DFT results

| Compound | Symmetry | Theory | Result |
|---|---|---|---|
| orthorhombic Nb$_{3}$C$_{4}$ | Immm | PBEsol | density of states within about 0.2 eV of the Fermi energy 0.451 states/eV per atom; VRH shear modulus G 118.4 GPa; polycrystalline Young's modulus (Hill) 311.2 GPa; polycrystalline Poisson's ratio ν (Hill average) 0.314; longitudinal wave speed c$_{L}$ in a polycrystal 7.573 km s⁻¹; polycrystalline transverse sound velocity 3.941 km s⁻¹ |
| orthorhombic GaMoO$_{4}$ | Cmmm | BEEF-vdW | density of states within about 0.2 eV of the Fermi energy 0.241 states/eV per atom |